orthorhombic Sc$_2$SeO$_6$ (P2$_1$2$_1$2$_1$) by r2SCAN meta-GGA -> shear modulus G 86 GPa, elastic modulus (E) 221 GPa
trigonal MgCd$_2$O$_3$ (P$\bar{3}$m1), temperature: 300, bands: hse06, carriers: holes, doping: 19 by r2SCAN's bands fitted to HSE06's (with spin-orbit coupling) -> band gap used in the calculation (HSE06 with spin-orbit coupling) 2.09 eV
orthorhombic Hf$_2$CuGe$_4$ (Cmcm) by r2SCAN meta-GGA -> spectral width of the hyperbolic region 0.00 eV, chroma C* 6, CIELAB lightness 80, a* 0.00, CIELAB b* 6, minimum plasma energy over polarizations 2.34 eV
orthorhombic LaRhSe$_3$ (Pnma) by r2SCAN+rVV10 -> B$_0$ 90 GPa
Fe4Al (I4/m), (231) surface by r2SCAN meta-GGA -> WF 4.50 eV
tetragonal CaCdZn$_2$Se$_4$ (I$\bar{4}$2m) by r2SCAN+rVV10 -> shear modulus G 12 GPa, elastic modulus (E) 33 GPa
monoclinic In$_5$As$_3$S$_3$ (Cm) by HSE06 hybrid DFT -> theoretical E$_g$ (direct) 1.50 eV
rhombohedral Mo$_2$O$_3$ (R$\bar{3}$c), temperature: 300, mass of: O, mass: 48.0 by Boltzmann equation in r2SCAN, with O's mass set to 48 (remark: without scattering by electrons) -> b-direction κ$_{ph}$ at 300 K from the Peierls–Boltzmann equation at the r²SCAN level, with one element assigned a different atomic mass 21.42 W m-1 K-1, c-axis lattice thermal conductivity at 300 K from the Boltzmann transport equation in r2SCAN with the atomic mass of one element altered 29.98 W m-1 K-1
triclinic CaSnGeO$_5$ (P$\bar{1}$), temperature: 300 by r2SCAN meta-GGA -> r2SCAN BTE lattice thermal conductivity along c at 300 K 2.88 W m-1 K-1
orthorhombic Mg$_2$AsN$_3$ (Cmc2$_1$) by rev-vdW-DF2 -> magnetic moment 0.00 μB per atom
GaAlO3 (Pna21) by a calculation of effective masses (r2SCAN on HSE06's structure, without spin-orbit coupling) -> energy separation between the highest and second-highest valence bands at the VBM k-point 0.02 eV
monoclinic InZr$_2$Te$_4$ (P2/m) by DFT (PBEsol) -> enthalpy of formation -0.73 eV per atom
LiPr4IrO8 (Cmmm) by r2SCAN meta-GGA (remark: 4f moments left out) -> magnetic moment 0.00 μB per atom
Zr3SnO8 (P-43m) by an optimally tuned hybrid (PBE-based, with a spin-orbit correction) -> theoretical E$_g$,dir − E$_g$,fund (OT hybrid functional) 0.05 eV
tetragonal AgCd$_2$AlTe$_4$ (I$\bar{4}$) by DD-RSH-CAM with spin-orbit coupling -> theoretical band-gap energy 1.81 eV
Ga4SnSe7 (Pc) by HSE06 hybrid DFT -> HSE06 conduction-band complexity factor 1.5, minimum eigenvalue of the electron effective mass tensor at the HSE06 level 0.20 m_e, HSE06 conduction-band effective mass in the heavy-mass direction 1.60 m_e, HSE06 minimum direct CB1–CB2 splitting near the CBM 0.08 eV, assured HSE06 conduction-band complexity factor 1.5, assured electron density-of-states effective mass (HSE06) 0.40 m_e
hexagonal GdMn$_6$Ge$_6$ (P6/mmm) by r2SCAN meta-GGA -> theoretical band-gap energy 0.00 eV
AlB2-type TiB2 (P6/mmm), (10-12) surface by r2SCAN meta-GGA -> WF 4.06 eV; vs experiment: TiB2 (P6/mmm): work function 4.1 eV (298 K)
Sc2SeS (P4/mmm) by r2SCAN meta-GGA -> volume 19.0 Å3/atom
diamond cubic Si by r2SCAN meta-GGA -> absorption length at 30.4 nm (TDDFT) 219.7 nm, absorption length at 58.4 nm (TDDFT) 92.7 nm, reflectance at a wavelength of 30.4 nm from time-dependent density functional theory 0.17 %, reflectance at a wavelength of 58.4 nm from time-dependent density functional theory 5.5 %
Sr2SnO4 (P42/ncm) by r2SCAN meta-GGA -> shear modulus G 57 GPa, elastic modulus (E) 148 GPa
Cd4ZnSe5 (I-4) by r2SCAN meta-GGA -> B$_0$ 54 GPa
trigonal PtSbTe (P3m1), spin-orbit: if heavy by the bands' velocities (r2SCAN, with PBEsol's spin-orbit correction) -> Drude plasma frequency from r2SCAN, SOC-corrected where applicable 5.49 eV
Ba2CaRh (Immm) by r2SCAN+rVV10 -> volume 41.7 Å3/atom